DFT results

Within r²SCAN, KZnSeF (P6₃mc, #186) is found to have an average electron effective mass of 0.23 mₑ. CsLiNd₂Se₄ (Cmcm, #63) was studied in r2SCAN+rVV10, where its average electron effective mass equals 0.53 mₑ. Within r²SCAN, Ba₂HoO₃Cl (P4/nmm, #129) is found to have an average electron effective mass of 0.75 mₑ. Fr₂S₃ (Cmc2₁, #36) was studied in r2SCAN+rVV10, where its average electron effective mass equals 0.65 mₑ.